AlCrO2Cl2 [Pmm2] | HSE06+D3 | crystallographic density Dx 3.208 g/cm³ | average nearest-neighbour interatomic distance 2.054 Å | unit-cell parameter a 3.141 Å | lattice parameter b 3.757 Å | lattice parameter c 7.979 Å | Cr-site bond length averaged over the 6 nearest neighbours 2.090 Å